Calculated properties

| Compound | Symmetry | Case | Method | Remark | Result |
|---|---|---|---|---|---|
| Co₂PtNiCu₄ | P3m1, no. 156 | - | optB88-vdW | - | DOS within ~0.2 eV of EF 0.899 states/eV per atom; spin polarization around the Fermi energy -51.43 %; maximum site-projected spin moment 1.609 μ_B |
| CaPdNiP₂ | I4̄m2, no. 119 | (100) surface, 6.0 Å film | HSE06 | - | DOS within ~0.2 eV of EF 0.277 states/eV per atom |
| CoAgAl₂ | I4̄m2, no. 119 | (100) surface, 7.3 Å film | r2SCAN+rVV10 | - | DOS within ~0.2 eV of EF 0.585 states/eV per atom |
| Hf₂S₃ | - | (010) slab, about 11 Å thick, with Se for the outermost S | vdW-DF3-opt2 | - | DOS within ~0.2 eV of EF 0.383 states/eV per atom |
| Ni₄ZnAl₃ | P4/mmm, no. 123 | (110) surface, 10.1 Å film | HSE12 | - | DOS within ~0.2 eV of EF 0.367 states/eV per atom |
| Pt₃Zn₂ | R3̄m, no. 166 | (101̄1) surface, 4.8 Å film | GGA-PBEsol | - | DOS within ~0.2 eV of EF 0.664 states/eV per atom |
| YFe2Ge2 | I4/mmm | (100) surface, 3.9 Å film | HISS | - | DOS within ~0.2 eV of EF 0.276 states/eV per atom; spin polarization around the Fermi energy 89.23 %; maximum site-projected spin moment 2.760 μ_B |
| LaYP₂ | R3̄m, no. 166 | (112̄0) surface, 10.2 Å film | r²SCAN | - | DOS within ~0.2 eV of EF 0.238 states/eV per atom |
| ZrAu2Ga | Fm-3m | (110) surface, 7.0 Å film | GAM | doubtful | DOS within ~0.2 eV of EF 0.693 states/eV per atom |
| AgCu₂Al | Pmmn, no. 59 | (100) surface, 4.3 Å film | GGA-PBEsol | - | DOS within ~0.2 eV of EF 0.463 states/eV per atom |
| Hf₂RuZn | P4/mmm, no. 123 | (110) surface, 13.6 Å film | rMS-RPBEl | - | DOS within ~0.2 eV of EF 0.500 states/eV per atom |
| Fe₄Pd₄Ni₅ | - | (100) slab, about 9 Å thick (on the ordered crystal's own axes), with Pt for the outermost Fe | GGA-PBEsol | - | DOS within ~0.2 eV of EF 0.969 states/eV per atom; spin polarization around the Fermi energy -47.77 %; maximum site-projected spin moment 3.126 μ_B |